Simulation summary

1. Be3AlPSe3 (No. 31): HSE magnetic moment per atom 0.00 μ_B/atom
2. ZrMo2O8 (No. 164): r2SCAN+rVV10 magnetic moment per atom 0.00 μ_B/atom